Computed values

With PBE, we obtain for cubic TaZn₂ in Fd3̄m, #227 (ε_[111] = -1%, uniaxial) a calculated electronic band gap of 0.00 eV.